Simulation summary

formula; space group; system; theory; shortest bond length of Ga at the dislocation core in the -2 charge state [Å]; Löwdin Q(Ga), core site, charge state -2 [e]; distance r from the core center, most stable site, charge state -2 [Å]; excess Voronoi volume of its most stable site in the clean dislocation core, for charge state -2 [%]
GaAs; F-43m; As-site Ga at the Ga core of the perfect 60° dislocation with a full lattice Burgers vector, Burgers vector 1/2⟨110⟩, line along ⟨110⟩, glide plane (111), core structure: glide set, with a 5/7 ring and a single period, one defect per 16.0 Å of line; DFT-r2SCAN; 2.40; -0.28; 3.3; 15.2